formula & symmetry & method & hole mass (harmonic mean over directions) [m_e] & median energy of the optical transitions [eV] \\
\hline
Ga$_2$AlB$_2$N$_5$ & R3m & PBEsol & 0.705 & 8.847 \\